1. B7 In1 N8 (Imm2): PBE+D3(BJ) theoretical smallest direct gap 0.279 eV
2. ZnSn2O3, sheet: r2SCAN+rVV10 theoretical smallest direct gap 2.502 eV